DFT results

| compound | system | functional | remark | result |
|---|---|---|---|---|
| Cl-covered Ge(001)-2×1 | reaction BH3(g) + Cl* → BH2* + HCl(g) (exchange with a surface group; the two bonds swap partners) at a surface Ge atom, 2.56 nm² cell | r2SCAN+rVV10 | not checked against measurements | pre-reaction adsorption energy, negative when bound -0.50 eV; energy change on going from the separated reactants to the separated products 0.24 eV |
| a-SiO2 surface at a coverage of 4.1 F nm⁻² | etch step (*O)2SiF2 + NF3(g) → (*O)SiF3 + *ONF2 (NF3 breaking the Si-O back bond), Si site with initial bond lengths Si-F 1.56, 1.58 Å and Si-O 1.60, 1.61 Å, breaking the 1.61 Å bond, 1.45 nm² cell | rev-vdW-DF2//r2SCAN+rVV10 | not checked against measurements; one patch of a glass that a learned potential made; one site of one small amorphous model; the surface is metastable, as it has a lower form | initial-state adsorption energy Ead (negative for binding) -0.25 eV; product energy minus the sum of the isolated reactant energies -0.21 eV; reaction energy from separated reactants to product at the most favorable site found -0.38 eV |
| Si(110) with a single hydrogen atom chemisorbed on each first-layer silicon atom | etch step I2(g) → I (on a further Si) + I (on a further Si), with the surface's Si-Si parted, and Si-H formed (the first reaction of I2 near the Si-Si back bond of (*Si)(*SiH)2SiI), 1.25 nm² surface cell | r2SCAN+rVV10 | not checked against measurements | initial-state adsorption energy Ead (negative for binding) -0.43 eV; product energy minus the sum of the isolated reactant energies 0.78 eV |
| F-covered amorphous Al2O3 (7.2 F atoms/nm²) | ligand transfer F* + CCl4 → Cl* + CFCl3, which hands Cl to a top Al atom (originally bonded to 2 O and 2 F), 1.11 nm² surface cell | r2SCAN+rVV10 | not checked against measurements; one patch of a glass that a learned potential made; the surface is metastable, as it has a lower form | binding energy of the reactant on the surface before reaction (negative if bound) -0.60 eV; energy change of reaction, separated reactants to products after desorption -0.03 eV; reaction energy before product desorption, relative to the separated reactants -0.48 eV; desorption energy of the volatile product 0.45 eV |